Simulation summary

Crystal & Functional & Height of Sc relative to the top atomic plane of the clean surface [Å] & Sc displacement from the ideal lattice site [Å] & Distance from the scandium atom to its nearest copper neighbor [Å] & Distance from the scandium atom to its nearest aluminum neighbor [Å] & Bader effective charge of Sc [e] & Maximum host-atom displacement [Å] \\
\hline
one Sc atom replacing one Al atom 2.3 Å under the Al-terminated (001) face of theta-phase CuAl$_{2}$ & rev-vdW-DF2 & -2.23 & 0.10 & 2.67 & 2.87 & 1.29 & 0.26 \\